DFT results

Compound  Case  Theory  Mean shielding of ²⁹Si [ppm]  Spread of ²⁹Si's shielding between its sites [ppm]
orthorhombic magnesium silicon nitride  element: Si  r²SCAN-L  360  0